Calculated properties

Within HSE06 on r2SCAN geometries, an In atom (neighbours O at 2.08, 2.17, 2.18, 2.19 and 2.22 Å; nearest metal Zn at 2.92 Å; 2.35 Å from the defect) at an O vacancy (charge +1; the missing O was bonded to 2 In, 1 Ga and 1 Zn; nearest metals Ga at 1.7 Å, In at 2.4 Å, Zn at 2.6 Å, In at 2.8 Å and Zn at 3.2 Å) in amorphous InGaZnO₄ (remark: not checked against measurements; a learned potential made the glass; this method's Ga and In couplings were 30 to 70% too small in two measured radicals; the isotropic part lacks core polarization; this form is never the stable one in HSE06) is found to have an isotropic ¹¹⁵In hyperfine coupling of 506 MHz, a principal ¹¹⁵In hyperfine value (smallest in size) of 483 MHz, a principal ¹¹⁵In hyperfine value (middle in size) of 485 MHz and a principal ¹¹⁵In hyperfine value (largest in size) of 550 MHz.